Simulation summary

1. gaseous RuH2(PF3)3⁻, doublet, anion of: dihydridotris(trifluorophosphine)ruthenium: ωB97X-D3(BJ) Hirshfeld spin population on each trifluorophosphine ligand 0.10